With r²SCAN with HSE06 band edges, we obtain for Se vacancy in Cu2CdSiSeS3 (Cm) (in the growth that favours it most) a formation energy at the VBM for charge state +2 of 1.08 eV, a formation energy at the VBM for charge state +1 of 2.04 eV, a formation energy at the VBM for charge state 0 of 1.79 eV, a formation energy at the VBM for charge state -1 of 3.65 eV and a formation energy at the VBM for charge state -2 of 5.78 eV. With HSE06, we obtain for the (021) surface of AlPSe3S (P1, #1) (SeS termination above AlP, from the bulk band edges) an ionization energy of 7.2 eV. With HSE06, we obtain for the O self-interstitial in Ga3O3(PO4) (R3m, #160) (remark: further charges may be stable) a (2+/+) level relative to the valence band maximum of 0.68 eV, a (2+/+) level's depth below the conduction band minimum of 4.75 eV, a (+/0) level relative to the valence band maximum of 1.82 eV, a (+/0) level's depth below the conduction band minimum of 3.61 eV, a (0/2-) level relative to the valence band maximum of 3.08 eV and a (0/2-) level's depth below the conduction band minimum of 2.36 eV. Calculations on Se substituting for P in α-iron tetraphosphide (P21/c, #14) (Wyckoff position 4e (0.07, 0.72, 0.86), at the chemical potential limit most favorable to the defect) with r²SCAN with HSE06 band edges (remark: further charges may be stable) yield a formation energy at the VBM for charge state +1 of -0.19 eV and a formation energy at the VBM for charge state 0 of 1.73 eV. Calculations on C28H16Cu2FeN12 (P-1, #2) with r²SCAN+rVV10 yield an exfoliation energy per unit area of 22.2 meV Å⁻², an exfoliation energy per atom of 19 meV per atom, a depth of the monolayer valence band maximum below the vacuum level of 6.09 eV, a monolayer electron affinity χ of 4.52 eV and a monolayer thickness excluding van der Waals radii of 13.99 Å. Calculations on a neutral Sc vacancy in Sc5As4Te (Immm, #71) (under Sc-rich growth conditions, 2a site at x = 0, y = 0, z = 0) with r2SCAN yield an unrelaxed defect formation energy of 3.31 eV and a ΔM_net of 0.0 μB. With r²SCAN+rVV10 with HSE06 band edges, we obtain for Si substituting for Sb in SbOF3 (P-1, #2) (2i Wyckoff site with reduced coordinates (0.03, 0.03, 0.21)) (remark: further charges may be stable) a N_unpaired (q = 0) of 1 and a N_unpaired (q = -1) of 0.00. With r²SCAN+rVV10 with HSE06 band edges, we obtain for a Se vacancy in Ag2CdSiTeSe3 (Cm, #8) (2a position (0.85, 0, 0.7), optimal growth conditions for forming this defect) a midgap formation energy of 1.30 eV. Calculations on substitutional Bi next to an interstitial C atom in diamond cubic silicon with r2SCAN (remark: the host may rearrange around Bi_Si–C_i(0)) yield a (+/0) level relative to the valence band maximum of 0.36 eV. With r2SCAN, we obtain for the (100) surface of ZrRh4Zn2Ga (P4/mmm, #123) (ZrRh2Zn termination above Rh2ZnGa) a vacuum work function of 4.4 eV. With r²SCAN+rVV10, we obtain for the (001) surface of C26H24MnN6O2S2 (P-1, #2) (half a plane of Mn termination above H, CN, N, C, C2H and HN) a specific surface energy of 0.6 J/m^2. With r²SCAN with HSE06 band edges, we obtain for an O vacancy in 2H-copper aluminum oxide (P63/mmc, #194) (remark: further charges may be stable) a (2+/+) level relative to the valence band maximum of 0.53 eV, a (2+/+) level's depth below the conduction band minimum of 2.97 eV, a (+/0) level relative to the valence band maximum of 1.10 eV and a (+/0) level's depth below the conduction band minimum of 2.40 eV.